DFT results

| compound | space group | theory | theoretical least direct gap [eV] |
|---|---|---|---|
| Sc1 Se3 Y1 | Pnma, #62 | HSE06 | 2.34 |